First-principles data

Compound & Case & Functional & Remark & Result \\
\hline
pristine TiN(100) & reaction RuCp2 → C10H9Ru* + H* (by C-H scission, with the H going to the surface's N; RuCp2 = bis(cyclopentadienyl)ruthenium), supercell area of 1.16 nm² & r2SCAN+rVV10 & this method missed its lab check on barriers & activation energy from the adsorbed state 1.00 eV; transition-state energy relative to the separated reactants 0.24 eV \\
hexagonal wurtzite ZnO(0001) surface hydroxylated with 5.6 bridge-bonded OH per nm² & reaction OH* + EtSH → SEt* + H2O (surface group's replacement), surface supercell of 1.08 nm² & rev-vdW-DF2//r2SCAN+rVV10 & not checked against measurements; a higher saddle may lie on the way; the polar slab has an unscreened field; the product isn't quite the equation's; the saddle covers only a later part of the step & energy barrier measured from the start of the path 0.05 eV; transition-state energy relative to the separated reactants -1.61 eV; reverse barrier height with respect to the products in their adsorbed state 0.01 eV; maximum uphill energy along the full pathway through desorption, from any state to any later one 1.03 eV \\
α-cristobalite SiO2(101) with 4.9 single silanols per nm² & reaction O-Mo(NtBu)2(NMe2)* + H → O-Mo(NtBu)2* + HNMe2 (ligand's removal by a hydrogen atom; following O-H* + Mo(NtBu)2(NMe2)2 → O-Mo(NtBu)2(NMe2)* + HNMe2; the grafted Mo is bonded to one O of the surface), 1.63 nm² cell & ωB97M-V//r2SCAN+rVV10 & not checked against measurements; the surface has already gained unpaired spins & activation barrier relative to the adsorbed state 0.31 eV \\
H-terminated Si(110) except at the reaction site & reaction SiH3Cl(g) → SiH3* + Cl* (dissociative adsorption) at two bonded surface atoms (bare Si and bare Si), surface supercell of 1.25 nm² & HSE06-D3(BJ)//r2SCAN+rVV10 with a ωB97M-V cluster correction & r2SCAN+rVV10 missed its lab check on barriers & activation barrier relative to the adsorbed state 0.20 eV; transition-state energy relative to the separated reactants -0.30 eV; energy barrier of the reverse step 2.15 eV; energetic span δE, max(E_j − E_i) with state j after state i 0.20 eV \\
bare GaN(10-10) & etch step *GaCl + Cl2(g) → *GaCl-Cl + Cl (on 1 N) (Cl2 splitting its Cl-Cl bond; once the site has reacted with 1 Cl2), 0.99 nm² cell & r2SCAN+rVV10 & not checked against measurements; a barrierless path may exist; a higher saddle may lie on the way; a lower path may exist; the saddle covers only a later part of the step & energy barrier from the start of the reaction path 0.57 eV; transition-state energy relative to the separated reactants -2.38 eV \\
clean silicon (001) 2×1 surface under an equibiaxial in-plane strain of +3.0% & reaction P (adatom) + Si (top layer) → P (top layer) + Si (adatom) (an adatom's exchange into the top layer), surface supercell of 2.51 nm² & rev-vdW-DF2//r2SCAN+rVV10 & not checked against measurements; a bare dimer is flat rather than buckled in some state; a structure isn't fully relaxed; its electronic state is in doubt; on this stretched face a flat dimer may be lower & reaction barrier 0.97 eV; energy barrier of the reverse step 1.19 eV \\
clean Al0.5Ga0.5As(110) & reaction AsH3(g) → AsH2* + H* (dissociative adsorption; AsH2 goes to the Ga atom and H to the As atom) at two bonded surface atoms (bare Ga and bare As), 1.36 nm² cell & RPBE//r2SCAN+rVV10 & r2SCAN+rVV10 missed its lab check on barriers; one random arrangement of the alloy & activation barrier relative to the adsorbed state 1.19 eV; transition-state energy relative to the separated reactants 1.14 eV; energy barrier of the reverse step 1.23 eV \\
bare iridium(111) & reaction SiMe3(NMe2) → C5H14NSi* + H* (by C-H scission; SiMe3(NMe2) = (dimethylamino)trimethylsilane), supercell area of 1.02 nm² & r2SCAN+rVV10 & this method missed its lab check on barriers & activation energy from the adsorbed state 0.38 eV; transition-state energy relative to the separated reactants -1.03 eV \\
clean germanium (001) 2×1 surface under an equibiaxial in-plane strain of +1.5% & reaction BH3(g) → BH2* + H* (dissociative adsorption) at the two atoms of one dimer (bare Ge and bare Ge), surface supercell of 2.64 nm² & rev-vdW-DF2//r2SCAN+rVV10 & r2SCAN+rVV10 missed its lab check on barriers & activation barrier relative to the adsorbed state 0.18 eV; transition-state energy relative to the separated reactants -1.02 eV \\
β-Si3N4(0001) with 6.0 OH and 6.0 NH per nm² & reaction O-H* + Mo(NtBu)2(NMe2)2 → O-Mo(NtBu)2(NMe2)* + HNMe2 (Mo(NtBu)2(NMe2)2 = bis(tert-butylimido)bis(dimethylamido)molybdenum), 1.50 nm² cell & rev-vdW-DF2//r2SCAN+rVV10 & r2SCAN+rVV10 missed its lab check on barriers; a lower path may exist; the saddle may be that of another motion; the slab has a lower form & activation energy from the adsorbed state 0.04 eV; transition-state energy relative to the separated reactants -0.94 eV \\
amorphous silicon nitride with excess silicon and 13 at.% incorporated H (SiN:H, simulated as Si52N56H16) & reaction Si-N + H2O → Si-OH + H-N of one molecule with one Si-N bond, at the bond giving the lowest saddle point located & r2SCAN+rVV10 & barely checked against measurements; the glass is a bond-switching model; probably about 0.2 eV too low, to judge by coupled cluster on molecules & E_TS − E(lowest state of the molecule beside the bond) 0.43 eV \\
SrF2 (111) & ligand transfer F* + Si(CH3)4 → CH3* + SiF(CH3)3, which hands CH3 to a top Sr atom (originally bonded to 7 F), cell area 1.29 nm² & ωB97M-V//r2SCAN+rVV10 & r2SCAN+rVV10 missed its lab check on barriers & activation barrier relative to the adsorbed state 2.53 eV; transition-state energy relative to the separated reactants 2.16 eV; energy barrier of the back reaction from the adsorbed products 1.21 eV; effective activation energy E_a,eff (largest uphill climb from any state to a later one, desorption included) 2.53 eV \\
clean (110) surface of Mo & reaction NH2* → NH* + H* (ligand's decomposition on a metal; following NH3 → NH2* + H), surface supercell of 1.12 nm² & r2SCAN+rVV10 & - & reaction barrier 0.51 eV; energy barrier of the reverse step 1.47 eV \\
(NH2 + H)/AlN(10-10) at a coverage of one NH2 on each surface Al and one H on each surface N & reaction N-AlMe2* + N → N-AlMe(CH2)* + NH (hydrogen abstraction by a radical; following N-H* + AlMe3 → N-AlMe2* + CH4; the grafted Al is bonded to one N and one NH2 of the surface), simulation cell of area 0.93 nm² & HSE06-D3(BJ)//r2SCAN+rVV10 & not checked against measurements & energy barrier relative to the adsorbed reactants 0.75 eV; transition-state energy relative to the separated reactants 0.67 eV; back-reaction barrier from the surface-bound products 0.14 eV; maximum rise in energy from any state to a later one on the full reaction and desorption profile 0.75 eV \\
a-SiBCN containing 8 at.% H (Si28B24N54C8H10 cell) & reaction Si-N + NH3 → Si-NH2 + H-N of one molecule with one Si-N bond, at the bond giving the lowest saddle point located & r2SCAN+rVV10 & barely checked against measurements; the glass is a bond-switching model; this glass's gap and easiest reactions may be those of defects; probably about 0.2 eV too low, to judge by coupled cluster on molecules & E_TS − E(lowest state of the molecule beside the bond) 0.66 eV \\
a-HfO2 with an OH site density of 6.7 sites/nm² & reaction O-H* + MoO2Cl2 → O-MoOCl2(OH)*, supercell area of 1.19 nm² & rev-vdW-DF2//r2SCAN+rVV10 & r2SCAN+rVV10 missed its lab check on barriers; a higher saddle may lie on the way; one patch of a glass that a learned potential made & activation energy from the adsorbed state 0.37 eV; transition-state energy relative to the separated reactants -1.14 eV \\
InGaZnO4 (amorphous, clean surface) & etch step CH2F2(g) → CH2F (on 1 O) + F (on 2 Zn) (CH2F2 breaking its C-F bond), in-plane cell area of 1.16 nm² & r2SCAN+rVV10 & not checked against measurements; one patch of a glass that a learned potential made & activation barrier relative to the adsorbed reactants 1.44 eV; transition-state energy relative to the separated reactants 0.56 eV; E_a (reverse) 2.31 eV \\
hydroxylated α-Al2O3(0001), with 5.1 terminal OH and 5.1 bridging OH per nm² & reaction O-H* + SiMe3(NMe2) → O-SiMe3* + HNMe2 (first ligand exchange), surface supercell of 1.37 nm² & HSE06-D3(BJ)//r2SCAN+rVV10 & r2SCAN+rVV10 missed its lab check on barriers & activation barrier relative to the adsorbed state 0.79 eV; transition-state energy relative to the separated reactants 0.05 eV; reverse barrier height with respect to the products in their adsorbed state 1.47 eV \\
bare platinum(111) & reaction SiMe3(NMe2) → C5H14NSi* + H* (by C-H scission; SiMe3(NMe2) = (dimethylamino)trimethylsilane), supercell area of 1.07 nm² & optB88-vdW//r2SCAN+rVV10 & r2SCAN+rVV10 missed its lab check on barriers; its electronic state is in doubt & activation energy from the adsorbed state 0.73 eV; transition-state energy relative to the separated reactants -0.58 eV \\
clean Si0.5Ge0.5(001)-(2×1) surface, pseudomorphically strained to Si (−2.0% strain) & reaction BH3(g) → BH2* + H* (dissociative adsorption; BH2 goes to the Si atom and H to the Ge atom) at the two atoms of one dimer (bare Si and bare Ge), surface supercell of 2.36 nm² & r2SCAN+rVV10 & this method missed its lab check on barriers; one random arrangement of the alloy & activation barrier relative to the adsorbed state 0.08 eV; transition-state energy relative to the separated reactants -1.73 eV; energy barrier of the reverse step 0.08 eV \\
adsorbate-free, TiO2-terminated (001) slab of tetragonal SrTiO3 & etch step *Ti + *OH + HBr(g) → *Ti-Br + H2O(g) (HBr turning OH into H2O, with its Br going to Ti; once the site has reacted with 1 HBr), cell area 1.21 nm² & r2SCAN+rVV10 & not checked against measurements; a barrierless path may exist; the reference surface relaxed to a lower form & activation barrier relative to the adsorbed state 0.25 eV; transition-state energy relative to the separated reactants -0.49 eV; energy barrier of the back reaction from the adsorbed products 0.55 eV; effective activation energy E_a,eff (largest uphill climb from any state to a later one, desorption included) 0.81 eV \\
clean (0001) surface of Ru & reaction CoCp(CO)2 → Co(C5H5)(CO)* + CO* (dissociative adsorption), surface supercell of 1.01 nm² & r2SCAN+rVV10 & this method missed its lab check on barriers; no saddle was found & energy barrier measured from the start of the path 0.00 eV \\
amorphous fluorinated silicon oxide (SiOF) with 7 at.% fluorine (simulation cell Si36F8O68) & reaction Si-O + NH3 → Si-NH2 + H-O of one molecule with one Si-O bond, mean from a sample of 3 typical bonds & r2SCAN+rVV10 & barely checked against measurements; the glass is a bond-switching model; probably about 0.2 eV too low, to judge by coupled cluster on molecules; at some sites it includes the molecule's move from another atom, where it may react more easily & E_TS − E(lowest state of the molecule beside the bond) 1.86 eV \\
otherwise clean Si(001) 2×1 surface with one substitutional C atom dimerised with the first atom & reaction Cl* + H* → HCl(g) (recombinative desorption) at neighbouring atoms of two dimers in one row (Si-Cl and Si-H), surface supercell of 2.36 nm² & r2SCAN+rVV10 & this method missed its lab check on barriers; no saddle was found & energy barrier measured from the start of the path 2.59 eV; maximum uphill energy along the full pathway through desorption, from any state to any later one 2.59 eV \\